First-principles data

## ruthenium silicide RuSi (space group Pm-3m), one extra Ge atom, occupying a Si site after displacing its Si atom
DFT-r2SCAN results
magnetic moment of Ge: 0 μB
relaxation volume: 27.1 Å³
shortest Ge-Ru distance: 2.58 Å
shortest Ge-Si distance: 2.73 Å